With WC, we obtain for Zn2Cd2Se3Te [Pm] a hole mass (harmonic mean over directions) of 0.167 m_e.
Calculations on the silver copper oxide AgCu3O2 [P2] with PBEsol+D3 (remark: doubtful: the gap is so narrow that the bands may be inverted) yield a hole mass (harmonic mean over directions) of 0.394 m_e.
Calculations on BeLi2SiSe4 [I-4] with DFT-LDA yield a hole mass (harmonic mean over directions) of 0.451 m_e.
Calculations on the rubidium lanthanum bromide Rb3LaBr6 [R-3] with mTASK (remark: doubtful) yield a hole mass (harmonic mean over directions) of 6.822 m_e.
With GGA-PBEsol, we obtain for InB3N4 [Cm] (remark: doubtful: two programs disagree under PBEsol) a hole mass (harmonic mean over directions) of 0.613 m_e.
Calculations on Al2Ga2As3Sb [C2] with optB86b-vdW yield a hole mass (harmonic mean over directions) of 0.129 m_e.
Calculations on NaCuZnSnSe4 [I-4] with r²SCAN yield a hole mass (harmonic mean over directions) of 0.332 m_e.
With WC, we obtain for Na4PdPtSe4 [Cm] a hole mass (harmonic mean over directions) of 1.087 m_e.
With r²SCAN, we obtain for Cr3Rb3Te5S [Cm] (remark: doubtful: two programs disagree under PBEsol) a hole mass (harmonic mean over directions) of 0.777 m_e.
With r²SCAN, we obtain for CdZnBeS2Se [P2_1] a hole mass (harmonic mean over directions) of 0.432 m_e, a highest zone-centre vibration of the computed cell of 539.9 cm⁻¹ and an energy of mixing from Be2CdS2Se and Zn2CdS2Se in the Cmc21 structure of 2.780 meV/atom.
Calculations on ScYTa2O8 [P2] with N12 (remark: doubtful) yield a hole mass (harmonic mean over directions) of 3.036 m_e.
Calculations on Ca4PBiBr2 [P2/m] with DFT-LDA yield a hole mass (harmonic mean over directions) of 0.353 m_e.
With r2SCAN-L, we obtain for Cd4Mg2SeTe5 [P3m1] a hole mass (harmonic mean over directions) of 0.314 m_e.
Calculations on Fr2K2BrCl3 [Pm] with r²SCAN (remark: doubtful) yield a hole mass (harmonic mean over directions) of 3.208 m_e.
Calculations on the magnesium cadmium zinc sulfide MgCdZn2S4 [I-4] with rev-vdW-DF2 yield a hole mass (harmonic mean over directions) of 0.420 m_e.
With EV93, we obtain for InSbGeS4 [R3m] a hole mass (harmonic mean over directions) of 0.984 m_e.
With r2SCAN+D3(BJ)-ATM, we obtain for Cd8S6TeSe [Pm] a hole mass (harmonic mean over directions) of 0.392 m_e.
With GGA-PBEsol, we obtain for MgSbAs [Pna21] a hole mass (harmonic mean over directions) of 0.448 m_e, a shear modulus (Hill average) of 13.53 GPa, a Young's modulus (Hill average) of 36.30 GPa, a highest zone-centre vibration of the computed cell of 301.4 cm⁻¹, an energy of mixing from MgSb2 and MgAs2 in the Pna21 structure of 7.078 meV/atom and a Poisson's ratio (Hill average) of 0.342.
Calculations on Li2AgAsS4 [I-42m] with r²SCAN yield a hole mass (harmonic mean over directions) of 1.285 m_e.
Calculations on AgRbI2O6 [Pm] with r²SCAN yield a hole mass (harmonic mean over directions) of 0.650 m_e.
With GGA-PBEsol, we obtain for TiSiC2 [P-4m2] a hole mass (harmonic mean over directions) of 1.193 m_e, a shear modulus (Hill average) of 56.97 GPa, a Young's modulus (Hill average) of 155.4 GPa, an elastic constant C11 of 359.2 GPa and an elastic constant C12 of 68.02 GPa.
Calculations on CsMgRhCl6 [P312] with r2SCAN+D3(BJ) (remark: doubtful) yield a hole mass (harmonic mean over directions) of 4.780 m_e.
Calculations on ZrHfGe2O8 [Cm] with GGA-PBEsol yield a hole mass (harmonic mean over directions) of 3.499 m_e, a shear modulus (Hill average) of 60.31 GPa, a Young's modulus (Hill average) of 163.1 GPa, a Poisson's ratio (Hill average) of 0.352 and a longitudinal speed of sound in a polycrystal of 6.562 km/s.
With HLE17, we obtain for the cesium rubidium calcium iodide CsRbCaI4 [I4mm] a hole mass (harmonic mean over directions) of 2.365 m_e.